[r²SCAN+rVV10] KAg2Sb2 in C2/m: field gradient Vzz (Sb) = 21.4 ×10²¹ V/m², field gradient's asymmetry (Sb) = 0.18, quadrupole coupling size (Sb) = 282 MHz, highest NQR line (Sb) = 83.9 MHz
[DFT-r2SCAN] Ho2RhIn8 in P4/mmm (remark: 4f levels left out): theoretical band gap = 0.00 eV
[DFT-r2SCAN] BaCa2YPd in P4/mmm: elastic constant (C11) = 47.9 GPa, elastic constant (C12) = 17.1 GPa, elastic constant (C13) = 18.0 GPa, elastic constant (C33) = 66.8 GPa, elastic constant (C44) = 15.9 GPa, elastic constant (C66) = 10.3 GPa
[DFT-r2SCAN] BaAgScF6 in P-31c: volume = 18.0 Å³/atom
[r²SCAN+U] CaLaCoNbO6 in Pc: bulk over shear modulus = 2.35, longitudinal sound speed = 6.60 km/s, transverse sound speed = 3.44 km/s, mean sound speed = 3.85 km/s, Debye temperature = 495 K, minimum lattice thermal conductivity = 1.4 W/(m K)
[r²SCAN+rVV10 shifted to the HSE06 gap] RbLi3Te2 in C2/m: onset of direct absorption at 1 per μm = 3.34 eV, theoretical onset above band gap = 0.13 eV, onset of direct absorption at 10 per μm = 3.85 eV, direct absorption at 589 nm = 0.00 per μm, efficiency of an ideal solar cell 0.5 μm thick by direct absorption = 1.9 %
[DFT-r2SCAN] Ti2CoNi in Amm2: states at the Fermi level = 0.79 per eV per atom
[DFT-r2SCAN] PdIn4 in P4/mmm: mean Bader charge (Pd) = -0.89 e, mean Bader charge (In) = 0.22 e